DFT results

Al₂Hf₅N₃ (R-3m), compare: mixture; PBEsol; PBEsol band gap 0.00 eV